Formula & Space group & Theory & Remark & Density of states within about 0.2 eV of the Fermi level [states/eV per atom] \\
\hline
CsNaHgF6 & P3m1 & DFT-LDA & doubtful: the average over energy may be far from the value at the Fermi level itself, and can even change the other way & 0.890 \\